Calculated properties

We ran DFT (r2SCAN) on colusite Cu13Ge3MoS16 and found that its bare intraband plasma frequency ħω_p is 1.35 eV, its lowest plasmon energy is 19.34 eV, its absorptance averaged over the solar spectrum in the opaque limit is 69 %, its daylight transmission at 10 nm thickness is 44 % and its average imaginary part of the interband relative permittivity (800–2500 nm) is 3.4.
When Ag3Zn3Ga2 (C2/m) is calculated with DFT (r2SCAN), the bare intraband plasma frequency ħω_p is 7.76 eV, the smallest principal Drude plasma energy ħω_p is 7.41 eV, the lowest plasmon energy is 11.59 eV, the Q_LSP (−ε′/ε″) at 633 nm is 1.1, the absorptance averaged over the solar spectrum in the opaque limit is 20 % and the daylight transmission at 10 nm thickness is 18 %.
We ran DFT (r2SCAN) on Mg3Rh2Ag (P4/mmm) and found that its bare intraband plasma frequency ħω_p is 5.21 eV, its lowest plasmon energy is 14.51 eV, its Q_LSP (−ε′/ε″) at 633 nm is 0.83, its absorptance averaged over the solar spectrum in the opaque limit is 33 %, its daylight transmission at 10 nm thickness is 32 % and its energy width ΔE of the hyperbolic window is 0.00 eV.
We ran DFT (r2SCAN) on In2Sn5 (R-3m) and found that its bare intraband plasma frequency ħω_p is 9.24 eV, its smallest principal Drude plasma energy ħω_p is 8.66 eV, its lowest plasmon energy is 12.72 eV, its Q_LSP (−ε′/ε″) at 633 nm is 1.5, its absorptance averaged over the solar spectrum in the opaque limit is 11 % and its daylight transmission at 10 nm thickness is 10 %.
When TaZnAl4 (Pmmm) is calculated with DFT (r2SCAN), the bare intraband plasma frequency ħω_p is 5.64 eV, the smallest principal Drude plasma energy ħω_p is 3.46 eV, the lowest plasmon energy is 17.39 eV, the absorptance averaged over the solar spectrum in the opaque limit is 36 %, the daylight transmission at 10 nm thickness is 10 % and the energy width ΔE of the hyperbolic window is 0.18 eV.
When LaAg2 (Cmcm) is calculated with DFT (r2SCAN), the bare intraband plasma frequency ħω_p is 4.23 eV, the smallest principal Drude plasma energy ħω_p is 3.69 eV, the lowest plasmon energy is 10.31 eV, the Q_LSP (−ε′/ε″) at 633 nm is 0.35, the absorptance averaged over the solar spectrum in the opaque limit is 40 % and the daylight transmission at 10 nm thickness is 27 %.
We ran DFT (r2SCAN) on IrPt2Zn6 (C2/m) and found that its bare intraband plasma frequency ħω_p is 6.00 eV, its smallest principal Drude plasma energy ħω_p is 4.94 eV, its lowest plasmon energy is 15.71 eV, its Q_LSP (−ε′/ε″) at 633 nm is 0.34, its absorptance averaged over the solar spectrum in the opaque limit is 35 % and its daylight transmission at 10 nm thickness is 27 %.
When Ba2Cu3Au (Fmmm) is calculated with DFT (r2SCAN), the bare intraband plasma frequency ħω_p is 3.74 eV, the smallest principal Drude plasma energy ħω_p is 3.36 eV, the lowest plasmon energy is 6.79 eV, the Q_LSP (−ε′/ε″) at 633 nm is 0.31, the absorptance averaged over the solar spectrum in the opaque limit is 46 % and the daylight transmission at 10 nm thickness is 38 %.
We ran DFT (r2SCAN) on HfCuAl2 (Cmcm) and found that its bare intraband plasma frequency ħω_p is 3.53 eV, its smallest principal Drude plasma energy ħω_p is 3.27 eV, its lowest plasmon energy is 16.37 eV, its absorptance averaged over the solar spectrum in the opaque limit is 45 %, its daylight transmission at 10 nm thickness is 27 % and its energy width ΔE of the hyperbolic window is 0.00 eV.
We ran DFT (r2SCAN) on ScTa4Ru5 (P4/mmm) and found that its bare intraband plasma frequency ħω_p is 4.33 eV, its smallest principal Drude plasma energy ħω_p is 2.68 eV, its lowest plasmon energy is 15.75 eV, its absorptance averaged over the solar spectrum in the opaque limit is 44 %, its daylight transmission at 10 nm thickness is 20 % and its energy width ΔE of the hyperbolic window is 0.00 eV.
We ran r2SCAN+rVV10 on In3Te (R-3m) and found that its bare intraband plasma frequency ħω_p is 6.16 eV, its smallest principal Drude plasma energy ħω_p is 6.07 eV, its lowest plasmon energy is 12.45 eV, its Q_LSP (−ε′/ε″) at 633 nm is 0.56, its absorptance averaged over the solar spectrum in the opaque limit is 29 % and its daylight transmission at 10 nm thickness is 16 %.
When AuSi (C2/m) is calculated with DFT (r2SCAN), the bare intraband plasma frequency ħω_p is 4.59 eV, the smallest principal Drude plasma energy ħω_p is 3.17 eV, the lowest plasmon energy is 15.70 eV, the absorptance averaged over the solar spectrum in the opaque limit is 52 %, the daylight transmission at 10 nm thickness is 25 % and the energy width ΔE of the hyperbolic window is 0.00 eV.